formula & symmetry & system & functional & remark & surface energy [J/m2] \\
\hline
InAlBP3 & Pmn21 & (100) surface, 11.1 Å film & DFT-LDA & doubtful: it includes the strain energy of another functional's geometry & 0.8 \\
tetragonal TaNbCrRu & P4mm & (110) slab, 8.7 Å thick film & DFT (r2SCAN) & doubtful: the cells may be in different spin or electronic states, so their differences needn't come from the stated change & 2.9 \\
tetragonal La3Zn2 & I4/mmm & (101) slab, 7.3 Å thick film & CHGNet 0.3.0 (machine-learned potential) & - & 0.6 \\
monoclinic MgZn3SSe3 & Cm & (010) slab, 6.0 Å thick film & DFT (r2SCAN) & - & 0.5 \\